Compound, Symmetry, Case, Functional, Remark, Result
bare Pt(111), -, "one impact of a neutral 14.3 eV Xe atom, incident at 45° from the normal, on a line that passes 0.70 Å from Pt at the top and 1.57 Å from Pt at the top, slab at 0 K, depths below the host's highest atom, negative above it", r2SCAN molecular dynamics, "one trajectory, not a mean", ΔE_pot(t = 90.5 fs) 6.99 eV; ΔE_pot(t = 94.6 fs) 7.42 eV; ΔE_pot(t = 141.6 fs) 4.70 eV; ΔE_pot(t = 187.1 fs) 5.28 eV; ΔE_pot(t = 209.8 fs) 5.07 eV; ΔE_pot(t = 255.5 fs) 5.15 eV
dissociation of adsorbed O3 into adsorbed O2 and O on the Ir(111) surface precovered with 1.2 MeCp ligands per nm², -, lateral cell area: 1.61 nm², RPBE//rev-vdW-DF2, "no saddle, as the path falls straight to the products", proposed-path peak energy vs. separately adsorbed products 2.02 eV; energy of the highest point on the proposed path relative to the gas-phase reactant -1.86 eV
tetragonal TiAl3(103), No. 139, "outer planes as cut: Ti/Al/Al/Al at depths of 0.0/0.6/1.1/1.7 Å, axes: 3.8 × 3.8 × 8.6 Å", optB88-vdW//rev-vdW-DF2, not checked against measurements, work function Φ 3.54 eV
amorphous SiO2 with 4.1 OH/nm², -, "(1,3-cyclohexadiene)(p-cymene)ruthenium adsorbed on a full inhibitor layer of bis(dimethylamino)dimethylsilane (bound by SiMe2(NMe2)2 + H* → SiC4H12N* + C2H7N; 2.1 per nm²), at a gas pressure of 10 Pa, in a 1.45 nm² simulation cell", transition-state theory on r2SCAN+rVV10, not checked against measurements; one patch of a glass that a learned potential made; the slab has a lower form; with estimated vibrations, "log10 of the equilibrium fractional coverage by the intact molecule at 250 °C, ignoring reactions -7.9"